Simulation summary

Q: What does CCSD(T)//PBE0-D3(BJ) give for the gas-phase reaction SbH3 → SbH2 + H?
A: The ΔH_diss(298 K) of the bond is 277.3 kJ mol⁻¹.

Q: What does ωB97M-V//r²SCAN+rVV10 give for GaF3 adsorbed on hydroxylated α-Al2O3(0001) with 15.3 × 10¹⁴ bridging OH per cm² (adsorbed without dissociation, 0.73/nm²) (remark: not checked against measurements)?
A: The binding energy to the surface (negative if bound) is -2.60 eV.

Q: What does r²SCAN+rVV10 give for the reaction N-H* + SiPh(OMe)3 → N-SiPh(OMe)2* + MeOH (SiPh(OMe)3 = trimethoxy(phenyl)silane) on amorphous Si3N4, surface groups: 4.3 NH2/nm² + 4.3 NH/nm² (1.16 nm² supercell) (remark: not checked against measurements; its edge-sharing tetrahedra may be unusually reactive; one patch of a glass that a learned potential made; the slab has a lower form)?
A: The ΔE_rxn (separated reactants → adsorbed products) is -0.64 eV, the reaction energy from the separated reactants to the separated products is -0.40 eV and the gaseous product desorption energy is 0.24 eV.

Task: estimate the RPBE//rev-vdW-DF2 result for the elementary step Nb(CH2)* → Nb* + CH2* on the Si-terminated NbSi2(10-12) slab.
Answer: activation barrier relative to the adsorbed reactant 0.81 eV

Q: What does r²SCAN give for an O atom (neighbours Ga at 1.92 Å (which has 4 O), In at 2.15 Å (5 O), In at 2.22 Å (6 O), In at 2.23 Å (6 O); 2.71 Å from the defect) at an O vacancy holding one H (charge +1; as H on metal; the missing O was bonded to 2 In and 2 Ga; nearest metals Ga at 2.0 Å, In at 2.1 Å, Ga at 2.3 Å, In at 2.7 Å and Ga at 3.3 Å) in amorphous indium-gallium oxide (3:1 In:Ga) (remark: not checked against measurements; a learned potential made the glass; without the cell's charged background, about 0.2 eV higher per unit of positive charge; with the core hole its sign may differ)?
A: The O 1s binding energy shift in the initial-state approximation, relative to the O mean in the pristine film is 0.45 eV and the O 1s binding energy shift in the initial-state approximation, relative to the same atom without the defect is 0.44 eV.

Q: What does ωB97M-V//ωB97X-D3(BJ) give for the gas-phase dissociation GaCl2(Me-amd)⁻ (rearranged) → GaCl(Me-amd) + Cl⁻ (Me-amd: N,N'-dimethylacetamidinato) (remark: not checked against measurements)?
A: The energy of dissociation at 0 K is 1.33 eV.

Task: estimate the RPBE//rev-vdW-DF2 result for the reaction Mo(NH3)F3* → MoF3* + NH3* on Mo/N-terminated β-Mo2N(001) (remark: this method puts whole depositions too far uphill; the program warned about an electronic state).
Answer: reaction energy with each species adsorbed separately -0.05 eV

Task: estimate the PBE0-D3(BJ)//ωB97X-D3(BJ) result for O⁻ formation from gaseous MoOBr3 by electron-induced ion-pair dissociation, leaving MoBr3⁺ (remark: not checked against measurements).
Answer: Eth (thermochemical, 0 K) 13.15 eV

Task: estimate the HSE06 result for the Tc_{In} defect in bixbyite indium oxide (ground-state configuration in each charge state) (remark: not checked against measurements).
Answer: Ω_rel for q = +2 with EF at the valence-band maximum -3.9 Å³ and relaxation volume (charge state +2, electron reservoir at the CBM) 8.0 Å³

Task: estimate the HSE06 on r²SCAN geometries result for a Ga atom (bonded to 5 O; 2.94 Å from the defect) at an O vacancy holding one H (charge -1; as H on metal; the missing O was bonded to 3 Ga; nearest metals Ga at 1.5 Å, Ga at 1.7 Å, Ga at 2.2 Å, Ga at 2.9 Å and Ga at 3.4 Å) in amorphous Ga2O3 (remark: such values missed their lab check; a learned potential made the glass; metals trap two of the electrons, and in HSE06 such forms are almost never as stable as charge +1; includes a lasting rearrangement of the glass).
Answer: gallium-71 quadrupolar coupling C_Q 16.2 MHz

Task: estimate the r²SCAN on HSE06 geometries result for a vacancy of Hf next to a vacancy of O in monoclinic HfO2 (P21/c) (charge -1, spin 1/2, on the O site with 3 Hf at a mean 2.08 Å, about C1 symmetry, nucleus: O with 2 Hf at 2.12 to 2.19 Å, with the most spin) (remark: this charge is never the stable one; in a test radical the isotropic part was over 25% off the all-electron value).
Answer: a_iso(¹⁷O) -96.1 MHz and anisotropic part b of the ¹⁷O hyperfine interaction (A∥ = a_iso + 2b) -123 MHz

Task: estimate the r²SCAN result for one F atom captured by the Ti monovacancy in titanium disilicide (Cmcm) (F with 1 Si in its coordination shell, host Si pushed out of the lattice sites).
Answer: lowest of the three local vibrational mode energies of F (host atoms fixed) 33 meV, second-lowest of the three local vibrational mode energies of F (host atoms fixed) 37 meV and ħω_max of the three F modes (fixed host) 56 meV